First-principles data

r²SCAN gives the (100) surface of Mg13Al14 (Im-3m) (ending in 4 Mg over 4 Al) a work function of 3.76 eV.

r²SCAN predicts that a (1 0 1) slab of tetragonal CaGe$_3$Ni$_5$ (P4/mbm, #127) (top layer 2 Ni, then 2 Ni and NiGe$_2$) has a work function of 4.11 eV.